{"formula": "HfZrSnSeS5", "case": "nanosheet", "xc": "optB88-vdW", "energy of mixing from HfZrSnSe6 and HfZrSnS6 as such sheets [meV/atom]": 12.97}